CrSe₈Te₃ (space group P-3m1) by r2SCAN+rVV10 => V/N 25.8 Å3/atom